Simulation summary

DD-PBE0 on HSE06 geometries run on diamond cubic Si (Fd-3m), substitutional B dopant paired with a substitutional Au dopant (BSi–AuSi), charge 0, spin 1, about C1 symmetry, nucleus: Si with 4 Si at 2.35 to 2.36 Å, 6.82 Å from the atom with the most spin (remark: the ground state is unsure; the isotropic part lacks core polarization) finished: isotropic part of the ²⁹Si hyperfine tensor = -10.8 MHz, anisotropic ²⁹Si hyperfine constant b (A∥ = a + 2b) = -2.31 MHz
r²SCAN on HSE06 geometries run on 4H-SiC, C vacancy paired with As at the Si position (VC–AsSi), 4H polytype, charge +2, spin 1/2, on the hexagonal site of C and the hexagonal site of Si, about C3v symmetry, nucleus: Si with 3 C at 1.84 to 1.85 Å, 3.18 Å from the atom with the most spin, mean of 3 alike (remark: the isotropic part lacks core polarization) finished: isotropic part of the ²⁹Si hyperfine tensor = -62.4 MHz, anisotropic ²⁹Si hyperfine constant b (A∥ = a + 2b) = -12.3 MHz